First-principles data

Crystal, Space group, System, Theory, Remark, Result
monoclinic Mg₂Cd₃Se₂Te₃, Cm, "(010) slab, 6.7 Å film", BEEF-vdW, -, calculated min. direct gap 1.833 eV
tetragonal Mg₃HfAu₄, P4/mmm, "(110) slab, 4.6 Å film", GGA-PBEsol, doubtful, electronic DOS in a window of about ±0.2 eV centered on the Fermi energy 0.718 states/eV per atom
Cu2GeSeTe2, Imm2, -, HSE06, doubtful: it includes the strain energy of another functional's geometry, E_f -0.22 eV per atom
BaMnRhP2, F222, -, GGA-PBEsol, -, electronic DOS in a window of about ±0.4 eV centered on the Fermi energy 0.578 states/eV per atom